Compound & Space group & System & Theory & Remark & Result \\
\hline
ordered Mo$_{0.5}$W$_{0.5}$N$_2$ & Pmm2 & - & PBEsol+DMFT & - & largest paramagnetic-state d-shell local moment at long times 0.000 Bohr magnetons; largest unscreened (instantaneous) d-shell local moment 1.657 Bohr magnetons \\
MgNi$_2$Al & P4/mmm & [110] axis strained uniaxially by +2.25% & PBEsol+DMFT & - & largest paramagnetic-state d-shell local moment at long times 0.067 Bohr magnetons; largest unscreened (instantaneous) d-shell local moment 0.904 Bohr magnetons; quasiparticle mass enhancement factor m*/m$_b$ 1.217 \\
TiAgAu & I4mm & - & PBEsol+DMFT & - & largest paramagnetic-state d-shell local moment at long times 0.461 Bohr magnetons; largest unscreened (instantaneous) d-shell local moment 1.718 Bohr magnetons; quasiparticle mass enhancement factor m*/m$_b$ 1.557 \\
TiPt$_2$S$_3$Se$_3$ & P3m1 & ε$_{biax}$ = -4.5% in the (0001) plane & PBEsol+DMFT & - & largest paramagnetic-state d-shell local moment at long times 0.038 Bohr magnetons; largest unscreened (instantaneous) d-shell local moment 1.471 Bohr magnetons; quasiparticle mass enhancement factor m*/m$_b$ 1.092 \\
MnCo2Al3 & Cmmm & - & PBEsol+DMFT & not the ground state & largest paramagnetic-state d-shell local moment at long times 1.994 Bohr magnetons; largest unscreened (instantaneous) d-shell local moment 2.609 Bohr magnetons; quasiparticle mass enhancement factor m*/m$_b$ 2.981 \\
RuCo$_2$Ag & P3m1 & at 9 GPa & PBEsol+DMFT & - & largest paramagnetic-state d-shell local moment at long times 0.981 Bohr magnetons; largest unscreened (instantaneous) d-shell local moment 1.685 Bohr magnetons; quasiparticle mass enhancement factor m*/m$_b$ 2.228 \\
ordered Zr$_{0.5}$Ti$_{0.5}$GeSb & P4mm & - & PBEsol+DMFT & - & largest paramagnetic-state d-shell local moment at long times 0.097 Bohr magnetons; largest unscreened (instantaneous) d-shell local moment 1.639 Bohr magnetons; quasiparticle mass enhancement factor m*/m$_b$ 1.063 \\
TiIrPtAu & Pmmm & - & PBEsol+DMFT & - & largest paramagnetic-state d-shell local moment at long times 0.122 Bohr magnetons; largest unscreened (instantaneous) d-shell local moment 1.564 Bohr magnetons; quasiparticle mass enhancement factor m*/m$_b$ 1.103 \\
CoPdNi$_4$ & Cmmm & ε$_{biax}$ = +0.75% in the (001) plane & PBEsol+DMFT & - & largest paramagnetic-state d-shell local moment at long times 1.663 Bohr magnetons; largest unscreened (instantaneous) d-shell local moment 1.894 Bohr magnetons \\
FeInF6 & R-3 & - & PBEsol+DMFT & not the ground state & largest paramagnetic-state d-shell local moment at long times 4.804 Bohr magnetons; largest unscreened (instantaneous) d-shell local moment 4.823 Bohr magnetons \\
Pd$_2$In$_2$Sn & P$\bar{3}$m1 & - & PBEsol+DMFT & - & largest paramagnetic-state d-shell local moment at long times 0.017 Bohr magnetons; largest unscreened (instantaneous) d-shell local moment 0.678 Bohr magnetons; quasiparticle mass enhancement factor m*/m$_b$ 1.008 \\
In$_2$NbVO$_8$ & P2 & - & PBEsol+DMFT & - & largest paramagnetic-state d-shell local moment at long times 0.054 Bohr magnetons; largest unscreened (instantaneous) d-shell local moment 1.455 Bohr magnetons \\
ordered Ta$_{0.5}$Nb$_{0.5}$W & C2/m & - & PBEsol+DMFT & - & largest paramagnetic-state d-shell local moment at long times 0.080 Bohr magnetons; largest unscreened (instantaneous) d-shell local moment 1.707 Bohr magnetons; quasiparticle mass enhancement factor m*/m$_b$ 1.024 \\
MgMn3OTe3 & C2 & - & PBEsol+DMFT & - & largest paramagnetic-state d-shell local moment at long times 4.798 Bohr magnetons; largest unscreened (instantaneous) d-shell local moment 4.820 Bohr magnetons \\
W2IrRu & P4/mmm & - & PBEsol+DMFT & - & largest paramagnetic-state d-shell local moment at long times 0.107 Bohr magnetons; largest unscreened (instantaneous) d-shell local moment 1.532 Bohr magnetons; quasiparticle mass enhancement factor m*/m$_b$ 1.053 \\
NiCuAg3 & Cm & at 8 GPa & PBEsol+DMFT & - & largest paramagnetic-state d-shell local moment at long times 0.257 Bohr magnetons; largest unscreened (instantaneous) d-shell local moment 0.970 Bohr magnetons; quasiparticle mass enhancement factor m*/m$_b$ 1.659 \\